| formula | symmetry | case | method | remark | result |
|---|---|---|---|---|---|
| overall reaction Pt(PF3)4(g) + 4 H2O2(g) → Pt(s) + 4 POF3(g) + 4 H2O(g) | - | - | ωB97M-V with measured sublimation enthalpies | this method missed its lab check | reaction enthalpy ΔH at T = 298 K -14.55 eV |
| a-InGaZnO (In:Ga:Zn = 4:1:1) | - | Ga atom (neighbours O at 1.86, 1.88 and 1.94 Å; H at 1.55 Å; nearest metal In at 3.01 Å; 1.55 Å from the defect) at an O vacancy holding one H (charge -1; as H on metal; the missing O was bonded to 1 In and 2 Ga; nearest metals Ga at 1.6 Å, In at 1.7 Å, Ga at 2.1 Å, In at 3.5 Å and In at 3.6 Å) | LAK ΔSCF on r2SCAN geometries | not checked against measurements; a learned potential made the glass; it may ionize in a larger cell; metals trap two of the electrons, and in HSE06 such forms are almost never as stable as charge +1; without the cell's charged background, about 0.2 eV higher per unit of positive charge | XPS chemical shift ΔEb of the Ga 2p level relative to its mean in the defect-free film -0.07 eV |
| Ti(OiPr)4 adsorbed on bare Si0.5Ge0.5(100), with buckled dimers (p(2×2)) | - | coverage 0.41 per nm², intact | r2SCAN+rVV10 | one random arrangement of the alloy | vacuum-level change caused by the adsorbate -1.12 eV |
| orthorhombic Hf0.5Zr0.5O2 between TiN(111) electrodes with 5.6 more O per nm² | - | added Cl atom (bonded to 3 Ti at 2.35 to 2.63 Å and 2 Hf at 2.42 to 2.56 Å; 1.5 Å into the orthorhombic Hf0.5Zr0.5O2 from the electrode's outer plane that the polarization points towards) at Cl on O's site (1.5 Å into the orthorhombic Hf0.5Zr0.5O2 from the electrode's outer plane that the polarization points towards) in a stack | DFT (r2SCAN) | one small model of the interface; the oxide has a head-to-head domain wall | Bader partial charge q of chlorine (ground state) -0.83 e; number of electrons gained by the core-ionized atom in bands within ~1 eV of EF 0.07 |
| bare Pd(111) substrate | - | ordered monolayer of the carboxylic acid C11H5F17O2 (R-COOH → RCOO* + ½ H2, R = 1H,1H,2H,2H-perfluorodecyl), grafting density 2.54 molecules/nm², 1 per simulation cell | r2SCAN+rVV10 on rev-vdW-DF2 geometries | not checked against measurements; r2SCAN+rVV10's magnetism here may be an artefact; without spin, though the layer may be magnetic | ΔE_rxn per molecule (vs uncoated surface + gas, negative if favourable) -1.22 eV |
| bixbyite yttrium oxide | - | Si–Hf defect pair (SiY–HfY), charge 0, on the Y site with 6 O at 2.25 to 2.33 Å, atom: Hf with 6 O at 2.03 to 2.23 Å, part of the defect | PBEsol ΔSCF on r2SCAN geometries | such values missed their lab check, which had only other elements; the frozen core may make Hf's shifts 10 to 20% too large | Hf 4f binding energy minus that of hafnium substituting for yttrium in charge state +1 -0.57 eV |
| metal-ferroelectric-metal stack of (001)-oriented P4mm PbZr0.5Ti0.5O3 and Ir(001) electrodes at zero bias | - | 16 cation planes thick, ending in (Zr,Ti)O2 below and PbO above, ordered alloy, fcc Ir strained to fit the film, abrupt single-domain model, at the bottom electrode | PBEsol with a finer k-mesh on r2SCAN+rVV10 geometries | the same calculation in r2SCAN+rVV10 missed its lab check; a band edge is near the Fermi level in r2SCAN+rVV10, so carriers may spill into the film; includes any change in the interface's bonding | Φn(P away from electrode) − Φn(P toward electrode) 0.88 eV |
| Sc2O3 in the amorphous state | - | one N2 molecule, at one cell's bottleneck, in a ring of 4 Sc and 4 O atoms, centred 1.6 Å from the nearest atom of the undisturbed glass, closest contact N to O 2.10 Å, at the transition state | r2SCAN+rVV10 | a learned potential made the glass; bonds of the glass change; for the intact gas, which may also react with the glass; a lower path may be missing | highest harmonic normal-mode frequency of the gas species with the glass network fixed 2190 cm^-1; 2nd highest harmonic eigenfrequency of the guest with the glass immobilised 460 cm^-1; ω_harm of the guest (3rd highest mode, fixed host) 450 cm^-1; 4th highest harmonic vibrational wavenumber of the guest in the rigid glass 360 cm^-1; 5th highest harmonic vibrational wavenumber of the guest in the rigid glass 290 cm^-1 |
| β-gallium oxide | - | Ga-site Ag (AgGa), charge +1, spin 1/2, on the Ga site with 6 O at a mean 2.00 Å, about C1 symmetry, nucleus: Ga with 6 O at 1.91 to 2.13 Å, 1.95 Å from the atom with the most spin | PBEsol on HSE06 geometries | - | ⁶⁹Ga quadrupole coupling constant 8.09 MHz; ∫(ρ↑ − ρ↓) dV over the atom's Voronoi cell -0.001 electrons |
| SiBrCH3 adsorbed on the Mo(110) surface | - | - | rev-vdW-DF2 | some starts fell apart, so it may be short-lived | shortest adsorbate-to-substrate C–Mo bond distance 2.70 angstrom; shortest adsorbate-to-substrate H–Mo bond distance 2.17 angstrom; shortest adsorbate-to-substrate Si–Mo bond distance 2.47 angstrom; r_max(C–H), adsorbate-internal bonds 1.14 angstrom; d_C–Si of the adsorbed species 1.92 angstrom; d_Si–Br of the adsorbed species 2.30 angstrom |
| fluorinated bixbyite In2O3(111) surface (3.4 bridging F/nm²) | - | O atom (in CHO2; bonded to C, and to In of the surface; one of 2 alike) of reacted HCOOH (split into CHO2 (on In) and H (on O)), adsorption density 0.56 nm⁻² | PBEsol ΔSCF on r2SCAN+rVV10 geometries | its lab check passed, but had no case like this; other products may be lower | O 1s binding energy (referenced to the vacuum level of the adsorbate-free surface, calibrated to one measured line) 537.67 eV; O 1s binding energy shift relative to the substrate peak 2.09 eV |
| wurtzite gallium nitride | P63mc, no. 186 | Ca–Ca defect pair (CaGa–CaGa), charge -1, spin 1/2, about Cs symmetry, nucleus: N with 4 Ga at 1.93 to 1.96 Å, 2.94 Å from the atom with the most spin, mean of 2 alike | PBEsol on HSE06 geometries | - | isotropic ¹⁴N hfcc 2.01 MHz; ¹⁴N anisotropic hyperfine constant b (A∥ = a + 2b) 3.01 MHz; ¹⁴N NQCC 0.37 MHz; ∫(ρ↑ − ρ↓) dV over the atom's Voronoi cell 0.056 electrons |
| zinc-blende gallium phosphide | - | Ga-site Cr (CrGa), charge -2, spin 5/2, about Td symmetry, nucleus: Ga with 4 P at 2.31 to 2.38 Å, 3.83 Å from the atom with the most spin, mean of 12 alike | hybrid DFT (HSE06) | the isotropic part lacks core polarization | isotropic hyperfine parameter a(⁶⁹Ga) 34.4 MHz; dipolar hyperfine coupling T(⁶⁹Ga) (A∥ = A_iso + 2T) 0.62 MHz |
| rutile (titanium dioxide) | - | vacancy–Al defect pair (VO–AlTi), charge +1, atom: O with 1 Al at 1.87 Å and 2 Ti at 1.93 to 1.98 Å, 1.9 Å from the defect | HSE06 ΔSCF on r2SCAN geometries | such values missed their lab check | O 1s core-level binding energy shift from the defect-free crystal 0.02 eV |
| Si2N2O (disilicon dinitride oxide) | - | recoiling N atom, sinoite phase, lattice parameters c < b < a, knock-on atom bound to 3 Si, supercell of 200 atoms at 0 K, launched in the [-0.17 1 -0.64] direction, 54° from head-on toward a bonded neighbour, Si atom 1.0 Å ahead and 1.4 Å off the launch line | r2SCAN molecular dynamics | - | maximum displacement of the primary knock-on atom after a recoil of 11.9 eV 1.32 angstrom; maximum displacement of the primary knock-on atom after a recoil of 14.3 eV 1.61 angstrom; maximum displacement of the primary knock-on atom after a recoil of 15.7 eV 2.12 angstrom; maximum displacement of the primary knock-on atom after a recoil of 17.2 eV 2.82 angstrom |
| the aqueous cleavage of the Si-Ge bond of SiH2(GeH3)-GeH3 (a cluster model of SiGe) by HF | - | 4 further explicit waters, etchant at 1 mol/L, associative path | ωB97M-V/C-PCM//B3LYP-D4 | this method missed its lab check | ΔGRC relative to isolated reactants (T = 25 °C) 42.0 kJ/mol; ΔG_TS1 vs. isolated reactants (Si–F bond making plus 2 H transfers, T = 25 °C) 83.6 kJ/mol; ΔG(INT1, adduct) at 25 °C relative to separated reactants 81.6 kJ/mol; Gibbs free energy of the product complex relative to the separated reactants at 25 °C -32.1 kJ/mol |
| regular Sn-Al bond with added F near the interface of amorphous Al2O3 on SnO(001) | - | SnO side of interface 1, d = 0.7 Å | HSE06+D3(BJ) | one site in one model; the passivant doesn't stay bonded at the defect; not checked against measurements | F binding energy (positive if bound) relative to interstitial F 5.5 Å into SnO, Fermi level at the SnO VBM 0.88 eV; energy gained by moving F from an interstitial site 5.5 Å into SnO to the bound site, EF at the gap centre of SnO 1.12 eV; F trapping energy relative to the F interstitial 5.5 Å into SnO (positive = bound), EF = EC of SnO 1.23 eV |
| SiCl2F2* → SiClF2* + Cl* on the Si-terminated Mo5Si3(110) surface | - | - | rev-vdW-DF2 | not checked against measurements | ΔE of reaction with adsorbates at infinite separation -1.45 eV |
| amorphous In-Ga oxide (In:Ga = 3:1) | - | In atom (neighbours O at 2.05, 2.10, 2.11, 2.12 and 2.32 Å; nearest metal In at 3.08 Å; 2.45 Å from the defect) at an O vacancy (charge +2; the missing O was bonded to 2 In and 1 Ga; nearest metals Ga at 2.3 Å, In at 2.5 Å, In at 2.5 Å, Ga at 2.6 Å and In at 2.9 Å) | LAK on r2SCAN geometries | such values missed their lab check, which had only other elements; a learned potential made the glass | ¹¹⁵In NMR quadrupolar coupling parameter C_Q 345 MHz; EFG asymmetry parameter η 0.67 |
| H abstraction from adsorbed Cu(acac)2, giving Cu(CH3C(O)CHC(CH2)O)(acac)* and H*, on θ-CuAl2(001) (Al termination) bearing a CH3CH(CH2)CH3 precoverage of 1.6 nm⁻² | - | 1.83 nm² cell, acac: acetylacetonate | RPBE//rev-vdW-DF2 | the surface itself rearranges; counts from the reactant's rearranged layer; the clean surface was searched harder than the layer; the clean surface's value is doubtful | transition-state destabilization relative to the clean surface, both energies referenced to the gas (positive = less stable) 0.46 eV |
| SiO2 on (001) silicon (model 2) | - | Si dangling bond (backed by three Si, a centre of the Pb family) near the interface, 1.1 Å into the Si from interface 1, total charge -1, reaction: Si-H → H in one of that atom's back bonds | HISS | one path at one site in one model; a carrier stays in the bands, so the reacting atoms have another charge; the same calculation in HSE06 missed its lab check | forward energy barrier 1.86 eV; barrier height for the reverse reaction 0.29 eV; EFS − EIS 1.57 eV |
| Ru(CH2CHCHCH2)(CO)3 on the (0001) surface of ruthenium precovered with 10.1 hydrogen atoms per nm² | - | surface cell area 1.59 nm² | rev-vdW-DF2 | this method missed its lab check on clean surfaces; a ligand is bound by another atom than usual; the search may have missed a lower arrangement of the layer | surface binding energy of the adsorbate, Eb (negative if bound) -3.45 eV; change in adsorbate binding energy from the clean surface (positive = weakened, negative = strengthened) 0.78 eV |
| GaSb:S (F-43m, N_S = 2.7×10²⁰ cm⁻³, 1.56% of Sb sites) | - | periodic dopant array, charge state q = 0, cell fixed to the undoped r2SCAN+rVV10 lattice, no SOC | TASK on r2SCAN geometries | the same calculation in HSE06 missed its lab check | calculated band gap change of the undoped host at the same electron concentration in a jellium background -0.001 eV |
| a bilayer of α-In2Se3-type In2S3 (fourfold side down) on α-In2Se3-type In2S3 (fourfold side up) in AcBbA BcCaB stacking | - | at -2% biaxial strain, sites lettered from the bottom, anions in capitals | rev-vdW-DF2 with spin-orbit coupling | not checked against measurements; a layer's own planes slip at some shifts, so it may keep its form only by symmetry | VBM at Γ relative to the vacuum level above -7.066 eV; projected weight of the highest-energy valence band state on layer 1 from the bottom 8 %; projected weight of the highest-energy valence band state on layer 2 from the bottom 92 %; conduction band edge at Γ with respect to the vacuum level above the slab -6.155 eV; CBM weight on layer 1 from the bottom 49 %; CBM weight on layer 2 from the bottom 51 % |
| adsorbate-free Ir(111) | - | F atom (bonded to Ir of the surface) of the adsorbed product of the step WF6 → WF5* + F*, adsorption density 0.98 nm⁻² | r2SCAN ΔSCF on r2SCAN+rVV10 geometries | its lab check passed, but had no case like this; the product may have lower forms | BE(F 1s) relative to the Fermi edge with single-line experimental calibration 681.73 eV |
| H-adsorbed wurtzite ZnO(10-10) (4.5 atoms/nm², initially bare) | - | reaction 1/2 H2(g) → H(surface), 1.34 nm² surface cell | HSE06//r2SCAN+rVV10 | not checked against measurements | integral reaction energy at this coverage, averaged from zero coverage -0.34 eV; mean differential reaction energy over the coverage step from 1.5 per nm² to this coverage -0.37 eV |
| a-InGaZnO (In:Ga:Zn = 5:1:6) | - | O atom (bonded to 1 Ga and 3 Zn; 2.97 Å from the defect) at an O vacancy (charge +2; the missing O was bonded to 2 In and 1 Ga; nearest metals Ga at 1.8 Å, In at 2.4 Å, In at 2.6 Å, Zn at 3.2 Å and In at 3.5 Å) | DFT (r2SCAN) | not checked against measurements; a learned potential made the glass; without the cell's charged background, about 0.2 eV higher per unit of positive charge; with the core hole its sign may differ | O 1s BE shift (initial state only) vs. mean O BE of the defect-free film 0.73 eV; defect-induced initial-state shift in the O 1s binding energy of the same atom 0.09 eV |
| reaction Ti(CH3)Cl3* → TiCl3* + CH3* on Al-terminated γ-TiAl(110) precovered with 8.8 Cl per nm² | - | surface cell area 1.37 nm² | harmonic transition-state theory on optB88-vdW//rev-vdW-DF2 | the same calculation in rev-vdW-DF2 missed its lab check on clean surfaces' barriers; the surface itself rearranges; the layer rearranges into a lower form than its reference; an adsorbed state may be short-lived; the layer has a lower arrangement that the search missed; counts from the reactant's rearranged layer; the top may be too high, as its layer is in a higher form than the reactant's; the search may have missed a lower arrangement of the layer; may include a further rebuilding of the surface; the layer is metastable; no saddle, and the path may rise further; may be too fast, as any rise to the separated fragments isn't counted | log10 of the rate constant of the forward reaction in s⁻¹ at 200 °C -11.1; log10 of the rate constant of the forward reaction in s⁻¹ at 300 °C -7.5; log10 of the rate constant of the forward reaction in s⁻¹ at 400 °C -5.0 |
| pristine α-Al2O3(1-102) | - | ordered monolayer of the amine C10H6F17N (R-NH2 → RNH2*, R = 1H,1H,2H,2H-perfluorodecyl), grafting density 2.05 molecules/nm², 1 per simulation cell | BEEF-vdW on rev-vdW-DF2 geometries | this kind of calculation missed its lab check; such changes were mostly too negative | work function change upon coating (vacuum level shift, no band bending) -0.71 eV |
| gaseous Te(OMe) | - | name: methoxotellurium | binary-encounter-Bethe (BEB) theory on G0W0 levels//ωB97X-D3(BJ) | not checked against measurements | total electron-impact ionization cross section at 10 eV 0.590 Å²; total electron-impact ionization cross section at 12 eV 1.41 Å²; total electron-impact ionization cross section at 15 eV 2.77 Å²; total electron-impact ionization cross section at 20 eV 4.96 Å²; total electron-impact ionization cross section at 30 eV 7.89 Å²; total electron-impact ionization cross section at 50 eV 9.94 Å² |
| F_Al defect in the topmost plane of the Al-terminated (100) surface of NiAl | - | - | BEEF-vdW on rescaled rev-vdW-DF2 geometries | the same calculation in rev-vdW-DF2 missed its lab check on pure metals; metastable, as the impurity lies over 1 eV lower away from the site | segregation energy relative to the equivalent site 5.7 Å below the surface (negative if this site is favored) -1.98 eV |
| Al_Zr point defect close to the interface of amorphous ZrO2 on amorphous Al2O3 | - | 0.7 Å into the amorphous ZrO2 from interface 1, at a site bonded to 7 O, Fermi level at the VBM of amorphous ZrO2, against fcc Al and hcp Zr | HISS | one site in one model; includes a wider rearrangement of the stack; a hybrid's energy for a metal is a doubtful reference; not checked against measurements | defect formation energy in charge state +1 1.28 eV; defect formation energy in charge state -1 5.17 eV |